{"compound": "ZnCsCl3", "space_group": "Amm2", "method": "r²SCAN, at 0 K, by one route", "spontaneous polarisation [μC/cm²]": 28.8}
{"compound": "GaCdLiF6", "space_group": "P-31c", "method": "r²SCAN, at 0 K, by one route", "spontaneous polarisation [μC/cm²]": 0.0}
{"compound": "NbBiSr2O6", "space_group": "R3", "method": "r²SCAN, at 0 K, by one route", "spontaneous polarisation [μC/cm²]": 75.1}
{"compound": "SnAlF5", "space_group": "P21", "method": "r²SCAN, at 0 K, by one route", "spontaneous polarisation [μC/cm²]": 45.2}